DD-RSH-CAM predicts that interstitial H in ThNI (space group P4/nmm) has a transition level above valence band (+1/-1) of 2.83 eV and a transition level below conduction band (+1/-1) of 1.46 eV.
HSE06 predicts that the C<sub>O</sub> defect in insoluble anhydrite (CaSO<sub>4</sub>) (8f site, fractional coordinates 0, 0.2, 0.58) has a transition level above valence band (-1/-2) of 5.54 eV and a transition level below conduction band (-1/-2) of 2.55 eV.
r2SCAN with HSE06 band edges predicts that the V<sub>Sr</sub> defect in SrCuScSe<sub>2</sub>S (space group No. 63) (remark: further charges may be stable) has a transition level above valence band (-1/-2) of 0.15 eV and a transition level below conduction band (-1/-2) of 1.47 eV.
r²SCAN predicts that a (10-10) slab of Ba<sub>9</sub>Sn<sub>3</sub>N<sub>2</sub> (space group No. 164) (top layer a half-occupied layer of BaSn, then 2 Ba) has a tensile surface stress averaged over directions of 0.3 N/m.
r²SCAN gives a random alloy of Al3.75Co0.25C3 (space group R-3m) a mixing energy of 50.0 meV/atom, an interaction parameter of 1.495 eV per shared site, a net spin moment of 0.07 μB/atom, a density of 3.16 g/cm³ and a volume above Vegard's law of 1.0 %.
PBE0 gives the N<sub>O</sub>–S<sub>O</sub> pair in monoclinic HfO<sub>2</sub> (space group No. 14) (remark: a level of N_O–S_O may be missing) a binding energy (positive if they attract) (N_O(-1) + S_O(+2) → N_O–S_O(+1)) of 1.92 eV and a binding energy (positive if they attract) (N_O(-1) + S_O(0) → N_O–S_O(-1)) of 0.13 eV.
r²SCAN gives a (10-10) slab of ErMg<sub>2</sub> Laves phase (top layer a half-occupied layer of Mg, then 2 Mg and Er<sub>2</sub>Mg) an outer atoms move out from slab middle (Mg) of -0.25 Å.
r²SCAN gives a (011) slab of MoPt<sub>2</sub> (space group No. 71) (top layer Pt, then Mo) a work function of 5.3 eV.
r²SCAN gives a (0001) slab of icosahedral boron arsenide (B<sub>6</sub>As) (top layer 3 B, then As) a filled surface states above valence top of 0.88 eV, an empty surface states below conduction bottom of 0.32 eV and a tensile surface stress averaged over directions of -2.8 N/m.
HSE06 gives a (001) slab of La<sub>3</sub>AlCrS<sub>7</sub> (space group No. 4) (top layer S, then S and La, from the bulk band edges) an ionization potential of 5.4 eV.
r²SCAN predicts that a configurationally random alloy of Ti<sub>3</sub>Ga<sub>0.5</sub>Ge<sub>0.5</sub>C<sub>2</sub> (space group No. 194) has a volume of 12 Å³/atom.
r2SCAN with HSE06 band edges gives the N<sub>O</sub> defect in wolframite InTaO<sub>4</sub> (Wyckoff position 4g (0.29, 0.4, 0.06), chemical potential limit giving the lowest defect formation energy) a formation energy with Fermi level in mid gap of 2.22 eV.